Co₂Ta₃V [No. 42] by MACE-MPA-0 (machine-learned potential) → volume per atom 15.0 Å³ per atom
AlCu₂GaPd₂Zr₂ [No. 115], neutral Vac_Cu defect, 32-atom supercell, referenced to the pure elements by r²SCAN+D3(BJ) → energy of formation 0.50 eV
HfPt₄S₂Se₈ [No. 8], atomically thin sheet, 2 ML by HSE06+D3(BJ) → theoretical smallest direct gap 1.221 eV
TaN [P-62m] by GGA-PBEsol → DOS within ~0.4 eV of E_F 0.115 states/eV per atom
FeSc₅ [No. 2] by GGA-PBEsol → B_0 65 GPa
PdTaTe₅ [No. 63], atomically thin sheet, 2 ML by r²SCAN+D3(BJ) → energy of cleavage 0.42 J/m^2
AgMnSnTe₃ [No. 11], (001)-oriented surface, 9.3 Å thin film by GGA-PBEsol → mean nearest-neighbour distance 2.797 Å, film thickness measured between the outermost atomic centers 7.586 Å, shortest interatomic distance 2.703 Å
Si₂Zr [No. 15], Mn_Zr defect, 1 out of 10 by r²SCAN → a-axis lattice constant 3.679 Å, b-axis lattice constant 14.81 Å, c-axis lattice parameter 3.651 Å, mean distance between the dopant and its 10 nearest neighbours 2.753 Å, change in cell volume per atom -1.037 %
galena (PbS) [No. 225], W_Pb defect, 1 out of 16 by LDA (remark: doubtful: the moment doesn't fit the electron count, so bands are partly filled on this k-mesh) → total spin magnetic moment of the cell 2.486 μB, largest on-site spin moment 1.585 μB
Ba₄Ir₂O₉ [No. 164], As_O defect (6-fold site), 1 out of 18 by r²SCAN → substitutional energy 3.70 eV
N₂OZr₂ [No. 12] by GGA-PBEsol → formation energy from the elements -2.16 eV/atom
CSc₂ [No. 166], neutral Scᵢ defect, periodic cell with 36 atoms by r²SCAN → maximum host-atom displacement 0.475 Å
Co₈Pd [No. 139] by r²SCAN → DOS within ~0.4 eV of E_F 0.787 states/eV per atom, spin polarization near the Fermi level -69.73 %, largest on-site spin moment 1.905 μB
Hf2N2Se [Immm], (100) surface, 12.4 Å film by PET-MAD-S 1.6 (machine-learned potential) → surface energy per unit area 1.84 J/m^2
Mg3S2Se [Immm], (010) surface, 5.3 Å film by PET-OMAD-S (machine-learned potential) → surface energy per unit area 0.37 J/m^2
Ca₂Fe₃LaO₉ [No. 164] by HSE06 → largest on-site spin moment 3.862 μB
Pt5Ag [P4/mmm], (110) surface, 3.9 Å film by MS-PBEl (remark: doubtful: it includes the strain energy of another functional's geometry) → surface energy per unit area 1.96 J/m^2
NOY₂ [No. 166], (112̄0)-oriented surface, 10.2 Å thin film by GGA-PBEsol → E_vac − E_F 3.03 eV
S₃Sc₂ [No. 70], (010)-oriented surface, 5.1 Å thin film by LDA (remark: doubtful: it includes the strain energy of another functional's geometry) → surface energy per unit area 0.68 J/m^2
Ti11Sb5 [C2], neutral Ti-on-Sb antisite (site 2 of 2), 32-atom cell, Sb-rich by r²SCAN → energy of formation 2.71 eV
CaLiSn [No. 187], (112̄0)-oriented surface, 9.7 Å thin film by r²SCAN → mean nearest-neighbour distance 2.910 Å, film thickness measured between the outermost atomic centers 8.004 Å, shortest interatomic distance 2.731 Å
tetragonal P₂Zn₃, Ir_Zn defect (site 1 of 3), 1 out of 24 by r²SCAN+D3(BJ)-ATM+SOC → substitutional energy 1.30 eV
Cd₅S₂Se₃ [No. 8], neutral Vac_S defect (site 2 of 2), 30-atom supercell, referenced to the pure elements by r²SCAN → energy of formation 3.11 eV
NiSiV [No. 62], (100)-oriented surface, 14.8 Å thin film by r²SCAN → E_vac − E_F 4.86 eV
SeTe₃W₂ [No. 11] by rev-vdW-DF2 (remark: doubtful) → effective mass of electrons 0.47 m_0
KPbF2Br [Cmcm] by GGA-PBEsol → formation energy from the elements -2.16 eV/atom
Au₂Cl₅K₈Te [No. 65], dopants far apart by r²SCAN (remark: doubtful: the run may have ended in a false, metastable or unconverged electronic or spin state) → theoretical largest energy gap near the Fermi level 3.265 eV, theoretical occupied-unoccupied gap 0.000 eV
CuRhS₄Si [No. 74], neutral Vac_Rh defect, periodic cell with 56 atoms by HSE06 → theoretical largest energy gap near the Fermi level 1.371 eV, theoretical occupied-unoccupied gap 0.000 eV
SrCuAl2 [R-3m], Ca substituting for Sr, 1 in 8 by GGA-PBEsol → DOS within ~0.4 eV of E_F 0.576 states/eV per atom
orthorhombic perovskite CaO₃Zr, C_O defect (3-fold site), 1 out of 24 by MACE-MPA-0 (machine-learned potential) → substitutional energy 8.00 eV
CrMo₂N₄W [No. 187] by PET-OMat-S (machine-learned potential) → C44 183.2 GPa, Poisson's ratio (Hill) 0.234, polycrystalline longitudinal sound velocity 7.399 km s⁻¹, v_t (polycrystal) 4.362 km s⁻¹, Debye temperature from elastic constants 674.8 K
AgInMgSSe₂ [No. 8] by HSE06 → theoretical band gap E_g 1.18 eV